Formula	Space group	Theory	Result	measured
tetragonal Ag2MgGeS4	I-42m, tetragonal	r²SCAN	calculated density 4.09 g/cm3; decomposition energy (negative if stable) 23 meV/atom; atomisation energy per atom 3.53 eV per atom	-
orthorhombic K3Ca2Cl7	Cmc21, orthorhombic	r²SCAN	calculated density 2.04 g/cm3; atomisation energy per atom 3.82 eV per atom	-
CsAu3Se2	P-3m1	rev-vdW-DF2	calculated density 8.10 g/cm3; decomposition energy (negative if stable) -18 meV/atom	-
triclinic SbTe2Se6	P-1, triclinic	r²SCAN+rVV10	calculated density 5.04 g/cm3; decomposition energy (negative if stable) 96 meV/atom; atomisation energy per atom 2.66 eV per atom	-
orthorhombic AlSbCl8	Cmcm, orthorhombic	r²SCAN+rVV10	calculated density 2.62 g/cm3; decomposition energy (negative if stable) 33 meV/atom; atomisation energy per atom 2.96 eV per atom	-
rhombohedral NiSn(BO3)2	R-3, rhombohedral	r²SCAN	calculated density 5.19 g/cm3; decomposition energy (negative if stable) -28 meV/atom; atomisation energy per atom 5.81 eV per atom	-
monoclinic Mn2InW3Se8	Cm, monoclinic	r²SCAN	calculated density 7.56 g/cm3; decomposition energy (negative if stable) 204 meV/atom; atomisation energy per atom 4.27 eV per atom	-
weberite calcium pyroantimonate	-	r²SCAN+rVV10	calculated density 5.21 g/cm3; decomposition energy (negative if stable) -88 meV/atom; atomisation energy per atom 5.15 eV per atom	-
orthorhombic Sm3AlS6	Cmc21, orthorhombic	r²SCAN	calculated density 4.63 g/cm3; decomposition energy (negative if stable) -4 meV/atom	-
cinnabar (HgS)	P3221	r²SCAN+rVV10	calculated density 8.11 g/cm3; decomposition energy (negative if stable) -158 meV/atom; atomisation energy per atom 2.15 eV per atom	density = 8.1 g/cm³ (trigonal, red, 293 K); HgS (phase not stated): cohesive energy = 398.3 kJ/mol (enthalpy of atomisation at 298 K)
trigonal AlSiO3	P-31m, trigonal	r²SCAN	calculated density 3.03 g/cm3; decomposition energy (negative if stable) 246 meV/atom; atomisation energy per atom 6.13 eV per atom	-
orthorhombic Sc2NiGaSi5	Amm2, orthorhombic	r²SCAN	calculated density 4.10 g/cm3; decomposition energy (negative if stable) 112 meV/atom; atomisation energy per atom 4.77 eV per atom; DOS at EF 0.38 per eV per atom	-
tetragonal KNa2PS4	P-421c, tetragonal	r²SCAN	calculated density 2.20 g/cm3; atomisation energy per atom 3.39 eV per atom	-
orthorhombic Ca2NiPd2	Cmce, orthorhombic	r²SCAN	calculated density 5.82 g/cm3; decomposition energy (negative if stable) 28 meV/atom; atomisation energy per atom 3.91 eV per atom; DOS at EF 0.38 per eV per atom	-
hexagonal TaVB4	P6/mmm, hexagonal	r²SCAN	calculated density 8.97 g/cm3; decomposition energy (negative if stable) 35 meV/atom; atomisation energy per atom 6.96 eV per atom; DOS at EF 0.36 per eV per atom	-
cubic Y4PdCd	F-43m, cubic	r²SCAN	calculated density 5.90 g/cm3; decomposition energy (negative if stable) -13 meV/atom; atomisation energy per atom 4.08 eV per atom; DOS at EF 0.90 per eV per atom	-
orthorhombic SrMgSi	Pnma, orthorhombic	r²SCAN	calculated density 3.07 g/cm3; decomposition energy (negative if stable) 13 meV/atom; atomisation energy per atom 3.19 eV per atom	-
trigonal yttrium oxide fluoride	-	r²SCAN	calculated density 5.23 g/cm3; decomposition energy (negative if stable) -27 meV/atom; atomisation energy per atom 6.81 eV per atom	density = 5.23 g/cm³ (rhombohedral, powder, X-ray density, X-ray diffraction)
orthorhombic zinc chromate(VI) (ZnCrO4)	Cmcm, orthorhombic	r²SCAN	calculated density 4.21 g/cm3; decomposition energy (negative if stable) -44 meV/atom; atomisation energy per atom 4.49 eV per atom	-
rhombohedral Ba4SrO5	R-3m, rhombohedral	r²SCAN	calculated density 5.83 g/cm3; decomposition energy (negative if stable) 15 meV/atom; atomisation energy per atom 5.20 eV per atom	-
Sc2GeCl2	R-3m	r²SCAN+D4	calculated density 3.43 g/cm3; decomposition energy (negative if stable) -18 meV/atom; DOS at EF 0.12 per eV per atom	-
rhombohedral Sc2GeS	R-3m, rhombohedral	r²SCAN	calculated density 4.15 g/cm3; decomposition energy (negative if stable) 24 meV/atom; atomisation energy per atom 5.24 eV per atom; DOS at EF 0.20 per eV per atom	-
Sc2TiO5	Cmc21	r²SCAN+rVV10	calculated density 3.65 g/cm3; decomposition energy (negative if stable) 6 meV/atom; atomisation energy per atom 7.16 eV per atom	-
tetragonal germanium(IV) selenide (GeSe2)	I-42d, tetragonal	r²SCAN	calculated density 4.52 g/cm3; decomposition energy (negative if stable) 5 meV/atom; atomisation energy per atom 3.29 eV per atom	GeSe2 (amorphous): density = 4.22 g/cm³; GeSe2 (phase not stated): cohesive energy = 3.14 eV per atom (heats of formation)
orthorhombic LiCaN	Pnma, orthorhombic	r²SCAN	calculated density 2.39 g/cm3; decomposition energy (negative if stable) -37 meV/atom; atomisation energy per atom 3.59 eV per atom	-
LaNi2Si2	C2/c	r²SCAN	calculated density 6.25 g/cm3; decomposition energy (negative if stable) -11 meV/atom; atomisation energy per atom 5.29 eV per atom; DOS at EF 0.53 per eV per atom	-
ScVO4	Cmcm	r²SCAN	calculated density 3.40 g/cm3; decomposition energy (negative if stable) 13 meV/atom; atomisation energy per atom 6.47 eV per atom	ScVO4 (I41/amd): density = 3600 kg/m³, or 3.6 g/cm³
orthorhombic Co3Ni13	Amm2, orthorhombic	r²SCAN	calculated density 9.24 g/cm3; decomposition energy (negative if stable) 38 meV/atom; atomisation energy per atom 4.64 eV per atom; DOS at EF 1.31 per eV per atom	-
hexagonal CrRh3	P-6m2, hexagonal	r²SCAN	calculated density 11.06 g/cm3; decomposition energy (negative if stable) 107 meV/atom; atomisation energy per atom 5.00 eV per atom; DOS at EF 1.26 per eV per atom	-
hexagonal CoSn	P6/mmm, hexagonal	PBEsol	calculated density 9.00 g/cm3; decomposition energy (negative if stable) -41 meV/atom; DOS at EF 0.49 per eV per atom	-
orthorhombic Ti3Sn7O20	Cmmm, orthorhombic	r²SCAN+rVV10	calculated density 6.22 g/cm3; decomposition energy (negative if stable) 28 meV/atom; atomisation energy per atom 5.55 eV per atom	-
orthorhombic Ca3MgSe4	Cmmm, orthorhombic	r²SCAN	calculated density 3.86 g/cm3; decomposition energy (negative if stable) 30 meV/atom; atomisation energy per atom 4.34 eV per atom	-